First-principles data

formula	case	theory	remark	reaction energy for uptake of the ligand [eV]
bare β-Ga2O3(010)	reaction Ga* + Htfac(g) → Ga(tfac)* + H* (on O) (tfac = trifluoroacetylacetonate) at a top Ga atom (originally bonded to 3 O), 1.37 nm² cell	RPBE//r2SCAN+rVV10	not checked against measurements; the surface is metastable, as it has a lower form	-1.64